harmonic transition-state theory on rev-vdW-DF2 run on elementary step cyclo[C(CC)CHCH(O)CHCHCH]* → cyclo[C(CC)CCH(O)CHCHCH]* + H* on the Mo(111) surface (remark: this method missed its lab check on barriers) finished: log10 of the forward rate constant in s⁻¹ at 200 °C = 7.0, log10 of the forward rate constant in s⁻¹ at 300 °C = 8.1, log10 of the forward rate constant in s⁻¹ at 400 °C = 8.8, lg(k_rev/s⁻¹) at 300 °C, site-normalised, unit coverages = 4.2
DFT (r2SCAN) run on Cu/TiN/Cu trilayer of fcc Cu(111) and rock-salt TiN(001), the TiN being 4 atomic planes thick, layers named in order from the bottom, domain matching 5:3:5 in surface cells, strain within 2.3%, close-packed rows offset in azimuth by 14° then 14° relative to the preceding layer, one lead twinned relative to the other (remark: an idealized interface) finished: interlayer spacing between the lower Cu and the TiN = 2.40 angstrom, closest Cu-N approach between the lower Cu and the TiN = 2.14 angstrom, closest Cu-Ti approach between the lower Cu and the TiN = 2.62 angstrom
optB88-vdW//rev-vdW-DF2 run on reaction 1/3 Ru3(CO)12(g) → Ru(s) + 4 CO(g) (remark: this method missed its lab check, putting depositions too far uphill) finished: ZPE-uncorrected reaction energy (electronic energies only) = 3.18 eV, Gibbs free energy of reaction at 200 °C and 1 bar partial pressure of each gas = 0.38 eV, Gibbs free energy of reaction at 300 °C and 1 bar partial pressure of each gas = -0.15 eV, Gibbs free energy of reaction at 400 °C and 1 bar partial pressure of each gas = -0.68 eV
scalar-relativistic r²SCAN run on neutral Rh atom interacting with a neutral Ba atom in vacuum, lowest electronic state found, interaction energy divided by the bare nuclear Coulomb repulsion (remark: not checked against measurements) finished: screening function at an interatomic distance of 0.35 Å = 0.0887, screening function at an interatomic distance of 0.4 Å = 0.0702, screening function at an interatomic distance of 0.45 Å = 0.0571, screening function at an interatomic distance of 0.5 Å = 0.0469, screening function at an interatomic distance of 0.6 Å = 0.0317, screening function at an interatomic distance of 0.7 Å = 0.0214
r²SCAN+rVV10 run on dried amorphous SiO2, with strained, exposed Si and 1.4 free OH per nm², reaction PH2(tBu) → C4H10P* + H* (by P-H scission, with the H going to the surface's O, opening one of the surface's Si-O bonds; PH2(tBu) = (tert-butyl)phosphine), 1.45 nm² cell (remark: one patch of a glass that a learned potential made; the slab has a lower form) finished: Bader net atomic charge of the reacting O at the saddle point = -1.54 e, Bader net atomic charge of the reacting Si at the saddle point = 3.18 e, Bader net atomic charge of the reacting P at the saddle point = 0.83 e, Bader net atomic charge of the reacting H at the saddle point = 0.04 e
hybrid DFT (HSE06) run on 3R-MoS2 in R3m, P on Mo's site (remark: this method missed its lab check) finished: (0/-) level relative to the valence band maximum = 0.21 eV, (0/-) level's depth below the conduction band minimum = 1.13 eV
r²SCAN+rVV10 run on AlHMe2 adsorbed on TiN(111), with a full layer of NH in the places of the next N, molecular adsorbate, areal density 1.08 nm⁻² (remark: an idealized termination; at best metastable, as a reacted form is lower in r2SCAN+rVV10) finished: adsorbate charge state from Bader charge analysis (net charge, electron gain negative) = 0.05 e, work function change upon adsorption = 1.54 eV
hybrid DFT (HSE06) run on O vacancy binding two H atoms in amorphous In-Ga-Zn-O (In:Ga:Zn = 1:1:2), site-averaged value (remark: a learned potential made the glass; not checked against measurements; the RPA puts such levels lower in energy) finished: (2+/0) level's depth below the conduction band minimum = -0.36 eV, E_CBM − ε(+2/0), with any energy-lowering hop made in each charge state = -0.27 eV
DFT (r2SCAN) run on amorphous InGaZnO4 (a-InGaZnO4), Zn atom (bonded to 5 O; 2.86 Å from the defect) at interstitial H (charge -1; as a hydroxyl; nearest metals Ga at 2.4 Å, Ga at 2.6 Å, Zn at 2.9 Å, In at 2.9 Å and Zn at 3.0 Å) (remark: such values missed their lab check; a learned potential made the glass; it may ionize in a larger cell; metals trap two of the electrons, and in HSE06 such forms are almost never as stable as charge +1; includes a lasting rearrangement of the glass) finished: C_Q(⁶⁷Zn) = -17.2 MHz, η (EFG) = 0.40
r²SCAN+rVV10 run on free-standing (110) slab of monoclinic (P21/c) HfO2 with 8 cation layers, each surface carrying 3 added H2O per 38 Å² (remark: not checked against measurements) finished: mean surface M–(μ_3-OH) distance = 2.26 angstrom, average Bader charge of surface OH bonded to 3 cations = -0.69 e, mean H2O–cation bond distance for surface H2O with 1 cation neighbour = 2.19 angstrom, average Bader charge on surface H2O species coordinated to 1 metal atom = -0.01 e
LAK run on orthorhombic TiCu4 intermetallic in Pnma, No. 62, r2SCAN-optimized geometry with lattice parameters b < a < c finished: a-axis ρ₀λ figure of merit in the constant-mean-free-path approximation = 17.6 ×10⁻¹⁶ Ω m², ρ₀λ product along b (constant mean free path approximation) = 11.8 ×10⁻¹⁶ Ω m², c-axis ρ₀λ figure of merit in the constant-mean-free-path approximation = 21.7 ×10⁻¹⁶ Ω m², ρλ product (constant mean free path, from the direction-averaged conductivity) = 16.0 ×10⁻¹⁶ Ω m²
DFT (r2SCAN) run on cubic ruthenium monoaluminide in Pm-3m, No. 221, freestanding (111) thin film (t = 0.78 nm), conduction along [10-1] at 300 K, decomposed by atomic-sphere projection, ordered array of 6.5 fluorine adatoms per nm² on the upper face of 9 atomic layers ending in aluminum on both sides finished: fraction of the ballistic conductance carried by layer 6 from the top (Ru) = 14.8 %, fraction of the ballistic conductance carried by layer 7 from the top (Al) = 1.0 %, fraction of the ballistic conductance carried by layer 8 from the top (Ru) = 30.8 %, fraction of the ballistic conductance carried by layer 9 from the top (Al) = 3.0 %